Simulation summary

With vdW-DF-cx, we obtain for CeNaP2Se6 (No. 14) a μ_spin(Ce) of 0.98 Bohr magnetons.
With HSEsol, we obtain for L12 LuPd3 a ΔHf of -1.05 eV per atom.